formula, case, method, bond length from In to the ligand's amide N [Å], r_min(In–O_water) [Å], largest In–O_w bond distance [Å]
aqueous [In(H2NSO3)(H2O)5]²⁺, "octahedral, singlet, ligand bound by 1 amide N; ligand, in any protonation state: sulfamate", B3LYP-D4/C-PCM with no outer waters, 2.279, 2.199, 2.208